HSE06+D3 predicts that CuSi<sub>2</sub>P<sub>3</sub> (Imm2, orthorhombic) has a theoretical bandgap energy of 0.2 eV. r²SCAN+rVV10 gives TlBi (Pmma, orthorhombic) an enthalpy of formation of 0.0 eV atom⁻¹. optB86b-vdW predicts that GaSnBr<sub>3</sub> (R-3, rhombohedral) has a theoretical bandgap energy of 1.8 eV. DFT-r2SCAN gives Sc<sub>2</sub>Ge<sub>2</sub>O<sub>7</sub> (P4<sub>1</sub>2<sub>1</sub>2, tetragonal) (remark: without LO-TO splitting) a maximum zone-center phonon frequency (no LO-TO splitting) of 935 cm⁻¹. DFT-r2SCAN predicts that RuSi<sub>2</sub>P<sub>2</sub> (Cc, monoclinic) has an atomic volume of 16 A^3/atom. r²SCAN+rVV10 gives PrRhTl<sub>4</sub>Pb (P4/mmm, tetragonal) (remark: 4f moments left out) a net magnetic moment μ of 0.0 μB/atom. When MgGeO3 (R-3) is measured, the density is 4.97 g/cm³ (ilmenite). DFT-r2SCAN gives ilmenite-type MgGeO<sub>3</sub> a ρ<sub>calc</sub> of 4.96 g/cm3, a signed distance to the hull of all other phases (positive above) of 9 meV per atom and an E<sub>coh</sub> of 5.16 eV atom⁻¹. DFT-HSE06 gives ZnNbVO<sub>6</sub> (Cm, monoclinic) a theoretical smallest direct band-gap energy E<sub>g</sub>,dir of 3.89 eV. G₀W₀@r²SCAN (with r²SCAN's spin-orbit coupling added) gives Ba<sub>2</sub>NF (R-3m, rhombohedral) a theoretical spin-orbit-corrected G0W0 minimum direct gap of 2.07 eV and a theoretical difference between the direct and fundamental band gaps (G0W0+SOC) of 0.00 eV. DFT-r2SCAN gives Ti<sub>3</sub>ReC<sub>4</sub> (R-3m, rhombohedral) an atomic volume of 10 A^3/atom. DFT-r2SCAN gives AcZnSnH (P3m1, trigonal) an atomic volume of 22 A^3/atom. derived from perturbation theory for the dielectric response (r²SCAN) gives cubic CsPbBr<sub>3</sub> (Pm-3m, cubic) a maximum refractive index n over all polarization directions of 2.07 and a mean Born dynamical charge on Pb of 4.25 e.